First-principles data

crystal  system  theory  remark  log10(r_net / s⁻¹) per site at 250 °C, competing reactions neglected  log10(r_net / s⁻¹) per site at 400 °C, competing reactions neglected  log10(r_net / s⁻¹) per site at 550 °C, competing reactions neglected
amorphous Al2O3 with 7.2 OH per nm²  reaction [C3H4F3S]* + MoO2Cl2 → Cl* + [C3H4F3S]MoO2Cl at a full inhibitor layer of CF3C2H4SH (bound by CF3C2H4SH + OH* → C3H4SF3* + H2O; 2.7 per nm²), 1.11 nm² cell, gas at 10 Pa  transition-state theory on rev-vdW-DF2//r²SCAN+rVV10  not checked against measurements; no saddle was found; one patch of a glass that a learned potential made; the products lie above the transition state; the slab has a lower form; with estimated vibrations  4.2  4.2  4.1